Zn2Sn2As3P (space group C2), (101) surface; r2SCAN+rVV10; surface energy 0.87 J/m²
AsBiSnZn (space group R3m), (01-15) facet; r2SCAN+rVV10; surface energy 0.52 J/m²